Simulation summary

crystal & space group & system & method & remark & result \\
\hline
Ba4Zn2In & R-3m & - & vdW-DF & doubtful: it includes the strain energy of another functional's geometry & formation energy -0.20 eV/atom \\
CuPd$_{2}$Ta (100) surface & I4/mmm, No. 139 & 7.7 Å film & DFT (LDA) & - & density of states within about 0.2 eV of the Fermi level 0.773 states/eV per atom \\
NbSiSb (101) surface & P4/nmm, No. 129 & 13.3 Å film & DFT (r2SCAN) & - & surface energy 1.66 J/m2 \\
AlB2-type HfB$_{2}$ & - & Al dopant on a Hf site, 12.5% Al & HSE03 & - & density of states within about 0.4 eV of the Fermi level 0.078 states/eV per atom \\
BaYIn2 & P4/mmm & neutral Y-on-In antisite, 32-atom cell & DFT (r2SCAN) & - & density of states within about 0.4 eV of the Fermi level 0.717 states/eV per atom \\
BiNiHf & Pmma, No. 51 & - & rVV10 & - & calculated band gap 0.00 eV \\
Zr2Pd2InSb & I-42d & Cu substituting for Pd, 1 in 8 & hybrid DFT (HSE06) & doubtful: it includes the strain energy of another functional's geometry & substitution energy 2.01 eV \\
AlTi$_{3}$O & Cmcm, No. 63 & - & WC & - & density of states within about 0.2 eV of the Fermi level 0.599 states/eV per atom \\
GaIn$_{7}$As$_{5}$Sb$_{3}$ & Pm, No. 6 & - & SCAN+rVV10 & - & calculated gap between filled and empty levels 0.000 eV \\
Ga$_{2}$AgSc$_{2}$ & C2/m, No. 12 & - & DFT (LDA) & - & density of states within about 0.2 eV of the Fermi level 0.637 states/eV per atom \\
Mg5LaAg4 & P4/mmm & neutral Ag vacancy (site 1 of 2), 40-atom cell & DFT (r2SCAN) & - & mean outward shift of the defect site's first shell of neighbours -0.067 Å; largest shift of a host atom 0.158 Å \\
NbCa$_{6}$O$_{8}$ & I4/mmm, No. 139 & neutral C in an interstitial position, 30-atom cell, from the pure elements & SevenNet-0 (machine-learned potential) & - & formation energy 1.45 eV \\